Simulation summary

Compound	Space group	Case	Method	Remark	Result
In4SbP3	P-43m	-	GFN1-xTB (tight binding)	-	Vickers hardness predicted by an empirical model 2.294 GPa; aggregate compressional wave velocity VP 4.082 km s⁻¹; transverse sound velocity vt of the polycrystalline aggregate 1.751 km s⁻¹; Debye characteristic temperature from elastic data 193.5 K
(11-20) BeZn₃S₃Se surface	R3m	slab thickness = 3.8 Å	GGA-PBEsol	-	average nearest-neighbor distance 2.172 Å; slab thickness between the outermost nuclei 2.653 Å; smallest interatomic separation 2.001 Å
KLaPdO3	C2/m	(100) surface, 19.6 Å film	GGA-PBE	-	VBM depth below vacuum 2.9 eV
(110) ordered PbS₀.₈Te₀.₂ surface	C2/m	slab thickness = 8.2 Å	PET-OMat-S (machine-learned potential)	-	γ_surf 0.3 J m-2
ordered MgSn₀.₅Si₀.₅N₂	I-4	Ga_Sn, 1/4 substitution	GGA-PBEsol	doubtful: it includes the strain energy of another functional's geometry	substitutional energy 0.5 eV
ordered Sb₂Se₁.₅Te₁.₅	P1	neutral Oᵢ, 30-atom cell, chemical potentials of the pure elements	r²SCAN+D4	doubtful: it includes the strain energy of another functional's geometry	formation energy -1.1 eV
(110) VPtSi surface	F-43m	slab thickness = 4.1 Å	GGA-PBEsol	-	γ_surf 2.0 J m-2
(11-20) ordered YGa₀.₅In₀.₅N₂ surface	R-3m	slab thickness = 5.0 Å	HSEsol	-	conduction band minimum below the vacuum level 3.0 eV
Ge₂Si₂N₄SO	Cm	-	PBEsol+D3	doubtful: it includes the strain energy of another functional's geometry	formation energy per atom -1.1 eV per atom
millerite (NiS)	R3m	(11-20) surface, 18.8 Å film	GGA-PBEsol	-	work function φ 5.3 eV
InAl₄GaN₆	Pm	-	PET-MAD-S 1.6 (machine-learned potential)	-	formation energy per atom -1.2 eV per atom
rock-salt HfC	Fm-3m	Sc substituting for Hf, 1 in 16	GGA-PBEsol	-	length of lattice vector a 4.618 Å; doped-site bond distance d_avg, averaged over the 6 nearest neighbours 2.324 Å; atomic volume change ΔΩ/Ω0 -0.049 %